Computed values

additional In atom in carbon-doped oxide (SiCOH) with one methyl per Si atom, Fermi level in the centre of the gap
functional: r2SCAN+rVV10 on r2SCAN geometries
remark: not checked against measurements; the glass is a bond-switching model
charge state with the lowest formation energy: 1 e

strontium–cesium neutral-atom pair in isolation, lowest electronic state found, relative to the separated-atom limit
functional: scalar-relativistic MP2
remark: not checked against measurements
two-body interaction energy at 1 Å separation: 278.6 eV
two-body interaction energy at 1.1 Å separation: 195.3 eV
two-body interaction energy at 1.2 Å separation: 139.2 eV
two-body interaction energy at 1.3 Å separation: 100.0 eV
two-body interaction energy at 1.4 Å separation: 72.70 eV
two-body interaction energy at 1.5 Å separation: 53.02 eV